Simulation summary

compound  symmetry  theory  net magnetic moment μ [μB per atom]
F$_7$InLi$_2$Mn  Imma  PBE+U  0.00